Calculated properties

r²SCAN+rVV10 gives the reaction La-O + NH3 → La-NH2 + H-O of one molecule with one La-O bond in La2O3 glass (at one 2.55 Å bond picked for a low transition state, with the attacked La bonded to 6 O, and the leaving O to 4 La at angles of 89°, 94° and 122° to the bond, in the product) (remark: a learned potential made the glass; other bonds change too; the attacked bond doesn't fully break) a La–O distance (attacked atom to leaving atom) of 2.60 angstrom, a La–N_mol distance at the attacked La of 2.96 angstrom, an internuclear distance r from the transferred H to the N of the attacking molecule of 1.76 angstrom and a distance d(O–H) between the leaving and transferred atoms of 1.00 angstrom. r²SCAN+rVV10 predicts that the reaction La-O + H2O → La-OH + H-O of one molecule with one La-O bond in amorphous La2Hf2O7 (at one 2.5 Å bond picked for a low product, with the attacked La bonded to 7 O, and the leaving O to 2 Hf and 1 La at angles of 105° and 108° to the bond, with the molecule beside it, before it reacts) (remark: a learned potential made the glass; other bonds change too) has a La–O distance (attacked atom to leaving atom) of 2.74 angstrom, a La–O_mol distance at the attacked La of 2.49 angstrom, an internuclear distance r from the transferred H to the O of the attacking molecule of 1.01 angstrom and a distance d(O–H) between the leaving and transferred atoms of 2.23 angstrom.